Simulation summary

1. Ba3P14 (P21/c): AMSET without the carriers' screening of phonons (r2SCAN's bands fitted to HSE06's, with spin-orbit coupling) μ_h (AMSET, 900 K) 0.0 cm²/(V s), p-type PF_max (AMSET, 900 K) 1.3 μW/(cm K²), thermoelectric power from AMSET for 10¹⁹ holes/cm³ at 900 K 564 μV/K, figure of merit zT at 900 K and optimal hole doping, using an assumed value of κ_l 0.11, second-best-axis μ_p at 900 K computed with AMSET 0.0 cm²/(V s), hole POP scattering rate at 900 K (undoped crystal) 958.7 per ps
2. Ag2HgSnTe2S2 (C2): QSGW with the vertex quasiparticle band gap from QSGW including vertex corrections 0.81 eV, E_g^dir (QSGW + vertex) 0.84 eV
3. NbPd7 (Cmmm), spin-orbit: if heavy: isotropic Eliashberg theory in r2SCAN superconducting transition temperature from isotropic Eliashberg theory 0.0 K
4. YAu2Si2 (I4/mmm, #139), wavelength: 633, thickness: 10: PBEsol, for the best-conducting or the mean polarisation (remark: above a zero of ε1 at 1.55 eV that is too damped to count) first plasmon energy E_p (best-conducting or mean polarisation) 14.94 eV
5. Zr3Al2O (P4_132, #213): Boltzmann equation in r2SCAN (remark: without scattering by electrons; metallic, and in good metals electrons carry most of the heat; the lattice part leaves out scattering by electrons, so may be too high) ratio of largest to smallest principal lattice thermal conductivity at 300 K from the phonon Boltzmann equation at the r²SCAN level 1.00, lowest principal lattice thermal conductivity at 300 K from the phonon Boltzmann equation with r2SCAN force constants 9.90 W m⁻¹ K⁻¹, κ_l,avg at T = 300 K (r²SCAN) 9.9 W m⁻¹ K⁻¹
6. RbScO2 (R-3m, #166): DFT-HSE06 calculated smallest direct gap 5.32 eV
7. Ni2InSbO6 (R3, #146): r2SCAN+U formation energy -1.58 eV per atom
8. In2AlN3 (Cmc2_1, #36): DFT-HSE06 volume per atom 13.5 Å3/atom
9. InGa2P3 (Imm2, #44): r2SCAN+rVV10 magnetic moment 0.00 Bohr magnetons per atom
10. Ba3Lu2O5Te (P4/mmm, #123): DFT-r2SCAN bulk modulus B 76 GPa
11. CsCu3O2 (P-3m1, #164), temperature: 300: Boltzmann equation in the hybrid HSE06 (remark: relaxed again to a volume 8% larger than its try's) HSE06 mean relative line width of the phonon modes at 300 K from the Peierls-Boltzmann equation 10.84 %
12. ScTi2O5 (C2/c, #15): DFT-r2SCAN volume per atom 11.1 Å3/atom
13. MgHf4N5 (C2/m, #12): DFT-r2SCAN density 11.83 g/cc, decomposition energy (negative if stable) 33 meV/atom, cohesive energy E_c 6.97 eV per atom, D(E_F) 0.22 per eV per atom
14. Si2BP (P222_1, #17): DFT-HSE06 calculated band gap E_g 0.54 eV
15. LaBi7Ti6O24 (P1, #1): DFT-HSE06 optical dielectric constant 5.52, minimum optical phonon frequency at q = 0 31 cm⁻¹, highest optical phonon frequency for q → 0 including the nonanalytic term 890 cm⁻¹
16. CsPd2Sb (Pmmn, #59): r2SCAN+rVV10 bulk modulus B 37 GPa